First-principles data

Within DFT-HSE06, one extra H2O molecule (intact or dissociated into two OH groups) in low-density a-InGaZnO4 (5.24 g/cm³) (at a site beside a void where it rests at charge 0 as two hydroxyls, with O bonded to Ga at 1.97 Å, Zn at 2.06 Å, In at 2.42 Å, and O bonded to Ga at 1.96 Å, Ga at 1.98 Å, Fermi level at the conduction band minimum, against water vapour) (remark: a learned potential made the glass; not checked against measurements, and a related check on crystals missed; without dispersion; one site in one model) is found to have a formation energy at charge 0 of -1.14 eV.

Within HSE06 ΔSCF, an O atom (bonded to 2 Si at 1.63 to 1.67 Å with an angle of 135°; 3.5 Å from the defect's centre; 0.9 Å into the amorphous SiO2 from the Si/SiO2 interface at the channel's lower face) at a Si dangling bond (backed by three Si) (charge 0; spin moment 1 μB; 0.7 Å into the Si from the Si/SiO2 interface at the channel's lower face) in a stack of La-doped HfO2/SiO2 on Si(001) (remark: atoms' shifts narrowly missed their lab check; one small model of the interface; the mean of any spin-split line) is found to have an O 1s binding energy shift with respect to the same atom without the defect of -0.02 eV.

the gas-phase dissociative electron attachment e⁻ + Si(allyl)(OMe)3 → Si(allyl)(OMe)2 + OCH3⁻ was studied in PBE0-D3(BJ)//ωB97X-D3(BJ) (remark: not checked against measurements), where its thermodynamic threshold energy at 0 K equals 3.32 eV.

Within r2SCAN with HSE06 band edges, lead substituting for carbon in 4H-SiC in P63mc (on the 2b site with 4 Si neighbours at a mean 1.88 Å) (remark: such peaks were too low in GaN) is found to have a luminescence peak if a centre of charge +1 captures an electron radiatively of 1.52 eV.

P at the Σ9 symmetric tilt GB in bcc Mo with boundary plane (221) and tilt axis [1-10] (substituting for Mo, 3.36 solute atoms per nm²) was studied in r2SCAN + Landauer transport (remark: this method missed its lab check on pure metals' clean boundaries; may not be converged), where its solute-induced increase in specific grain boundary resistance equals 0.195 fΩ m², its RA product equals 1.09 fΩ m², its average probability of electron reflection equals 56.6 % and its Landauer conductance per unit area equals 0.5197 ×10¹⁵ S/m².

the gas-phase ligand-exchange reaction SiF4 + SiH3N(CH3)2 → SiF3N(CH3)2 + SiH3F was studied in ωB97X-D3(BJ), where its Si–F interatomic distance for the bond that reacts in the first reactant equals 1.57 angstrom, its Mayer bond order of the reacting Si-F bond in the first reactant equals 1.20, its net charge on the Si atom in reactant 1 by Hirshfeld partitioning equals 0.69 e, its d(Si–N) of the reacting bond in the second reactant equals 1.72 angstrom, its Mayer's bond order for the reacting silicon-nitrogen bond in the second-listed reactant equals 1.11 and its net atomic charge of Si in the second reactant from Hirshfeld analysis equals 0.34 e.

The etch step (*O)SiF3 + H2O(g) → *OH + SiF3(OH)(g) (H2O breaking the last Si-O back bond; once the site has reacted with 1 HF) on a-SiO2 surface at a coverage of 4.1 F nm⁻² (at the Si that starts bonded to F at 1.56, F at 1.57, F at 1.57 and O at 1.61 Å, whose 1.61 Å bond breaks, 1.45 nm² cell) was studied in transition-state theory on HSE06-D3(BJ)//r2SCAN+rVV10 with a ωB97M-V cluster correction (remark: r2SCAN+rVV10 missed its lab check on barriers; one patch of a glass that a learned potential made; one site of one small amorphous model; the surface is metastable, as it has a lower form), where its log10 of the forward rate per vacant site (s⁻¹) from the gas at a reactant partial pressure of 1 Torr and 25 °C equals -9.5, its log10 of the forward rate per vacant site (s⁻¹) from the gas at a reactant partial pressure of 1 Torr and 250 °C equals -4.6, its log10 of the forward rate per vacant site (s⁻¹) from the gas at a reactant partial pressure of 1 Torr and 600 °C equals -1.8, its common logarithm of the rate coefficient in s⁻¹ for crossing the barrier from the adsorbed state at 25 °C equals -3.4 and its common logarithm of the rate coefficient in s⁻¹ for crossing the barrier from the adsorbed state at 250 °C equals 3.2.

Within scalar-relativistic LDA, the Sc–Hf pair (neutral atoms, isolated) (lowest electronic state found, head-on collision, by centre-of-mass energy) (remark: not checked against measurements; lacks spin-orbit coupling, which matters here) is found to have a classical turning point at 1 eV of 1.741 angstrom, a classical turning point at 3 eV of 1.665 angstrom, a classical turning point at 10 eV of 1.512 angstrom, a classical turning point at 30 eV of 1.312 angstrom and a classical turning point at 100 eV of 1.056 angstrom.

Within rev-vdW-DF2, CH3CNCH2 adsorbed on the Ni/Si-terminated NiSi(111) surface (remark: this method missed its lab check) is found to have an E_f [CH4(g)/NH3(g)/H2(g) reference] of 2.49 eV.

The etch step *Hf + *OH + HF(g) → *Hf-F + H2O(g) (HF turning OH into H2O) on aminated monoclinic HfO2 (001), bearing 3.8 bridging NH2 per nm² and 3.8 bridging OH per nm² (1.06 nm² cell) was studied in r2SCAN+rVV10 (remark: not checked against measurements; the surface is metastable, as it has a lower form), where its activation energy from the adsorbed state equals 0.05 eV and its transition-state energy relative to the separated reactants equals -0.44 eV.

Ge on Ru's site next to a vacancy of Ru in hcp Ru in P63/mmc (in the lowest form on its migration path) was studied in RPBE (remark: a rival form or path lies close; the same calculation in PBEsol missed its lab check), where its P_min, lowest principal value of the elastic dipole tensor Pij (P > 0 for expansion) equals -6.9 eV, its median of the three elastic dipole tensor eigenvalues (positive when the crystal tends to expand) equals -6.1 eV and its largest eigenvalue of the defect force-dipole tensor (positive when the defect expands the lattice) equals -2.8 eV.

Within DFT (LDA), ZrO2:(Y,V) in the polar Pca2₁ phase, on 3.12% and 3.12% of cation sites respectively (stress-free, one quasi-random Zr30YVO64 cell) is found to have an εr^S (static, mean) of 27.7, an ε11^S (static, a = long axis) of 24.9, a b-axis static k value at fixed strain of 29.1 and an εcc(0) at fixed strain, c being the polar axis of 29.0.